Computed values

delta-AlLiO2, neutral Al monovacancy, vs. pure elements, 40 atoms/cell | revTPSS (remark: doubtful: it includes the strain energy of another functional's geometry) | formation enthalpy: 11.9 eV
AlCoIrTi in No. 99, neutral Co monovacancy, vs. pure elements, 32 atoms/cell | PBEsol | formation enthalpy: 1.3 eV
ZnHgCd2S4 in No. 1, neutral F at an interstitial site, vs. pure elements, 32 atoms/cell | MS1 (remark: doubtful: it includes the strain energy of another functional's geometry) | formation enthalpy: -1.1 eV
Co2Cu2Al3 in Cm, neutral Co-on-Al antisite (next to 2 Al, 5 Co and 3 Cu), 35-atom cell, from the pure elements | r2SCAN+rVV10 (remark: doubtful: it includes the strain energy of another functional's geometry) | formation enthalpy: 0.5 eV
Zn4STe3 in No. 1, neutral S monovacancy, vs. pure elements, 32 atoms/cell | HSE06 | formation enthalpy: 3.5 eV
RhAgF4 in No. 15, neutral Ag monovacancy, vs. pure elements, 24 atoms/cell | PBEsol | formation enthalpy: 0.2 eV
WHfSi in No. 62, neutral W monovacancy, vs. pure elements, 24 atoms/cell | MACE-MPA-0 (machine-learned potential) | formation enthalpy: 2.2 eV
CuZn2GaSe4 in R3m, neutral Zn vacancy (site 1 of 2), 32-atom cell, from the pure elements | PET-MAD-S 1.6 (machine-learned potential) | formation enthalpy: 2.1 eV
Mn2FeS4 in No. 8, neutral Fe self-interstitial, vs. pure elements, 28 atoms/cell | r²SCAN (remark: doubtful: it includes the strain energy of another functional's geometry) | formation enthalpy: 2.3 eV
AuLaOS in No. 67, neutral Au monovacancy, vs. pure elements, 32 atoms/cell | LDA (remark: doubtful: it includes the strain energy of another functional's geometry) | formation enthalpy: 1.0 eV
Al2PtSrSi in No. 107, neutral Sr self-interstitial, vs. pure elements, 25 atoms/cell | rSCAN (remark: doubtful: it includes the strain energy of another functional's geometry) | formation enthalpy: 5.2 eV
VNi2Al3 in P4/mmm, neutral N interstitial, 24-atom cell, from the pure elements | HSE06 (remark: doubtful: it includes the strain energy of another functional's geometry) | formation enthalpy: -1.4 eV
Al7P2As5 in No. 8, neutral Al monovacancy (site 5 of 7), vs. pure elements, 42 atoms/cell | optPBE-vdW (remark: doubtful: it includes the strain energy of another functional's geometry) | formation enthalpy: 4.4 eV
Al2In2NP3 in No. 25, neutral In on the Al site, vs. pure elements, 32 atoms/cell | r2SCAN+rVV10 | formation enthalpy: 1.3 eV
Si4C3Ge in Pmc21, neutral Ge vacancy, 32-atom cell, from the pure elements | PBEsol | formation enthalpy: 2.7 eV
Al6P2As3Sb in Pmm2, neutral As-on-Al antisite (site 4 of 6), 24-atom cell, from the pure elements | SevenNet-0 (machine-learned potential) | formation enthalpy: 1.7 eV
Mo3WSe4Te4 in No. 25, neutral W on the Se site (next to 2 Mo and 1 W), vs. pure elements, 24 atoms/cell | r2SCAN+rVV10 | formation enthalpy: 5.8 eV
AuCu2GeTe4 in I-42m, neutral Cu vacancy, 32-atom cell, from the pure elements | LDA (remark: doubtful: it includes the strain energy of another functional's geometry) | formation enthalpy: 0.8 eV
Al3Ga3N5P in No. 6, neutral N monovacancy (site 4 of 5), vs. pure elements, 24 atoms/cell | vdW-DF-cx (remark: doubtful: it includes the strain energy of another functional's geometry) | formation enthalpy: 3.5 eV
Sr3Rh7Cu2 in C2/m, neutral Rh vacancy (7-fold site), 36-atom cell, from the pure elements | PBEsol | formation enthalpy: 1.2 eV
InGaAl2Sb4 in P-42m, neutral Sb vacancy, 32-atom cell, from the pure elements | HSE06 (remark: doubtful: it includes the strain energy of another functional's geometry) | formation enthalpy: 0.6 eV
InPd2Sr in No. 194, neutral Sr monovacancy, vs. pure elements, 32 atoms/cell | BEEF-vdW (remark: doubtful: it includes the strain energy of another functional's geometry) | formation enthalpy: 3.1 eV
Sn4IrPt3La2 in No. 21, neutral La monovacancy, vs. pure elements, 30 atoms/cell | PBEsol | formation enthalpy: 4.1 eV
Al3InP4 in No. 160, neutral P monovacancy (site 1 of 4), vs. pure elements, 32 atoms/cell | r²SCAN (remark: doubtful) | formation enthalpy: 2.7 eV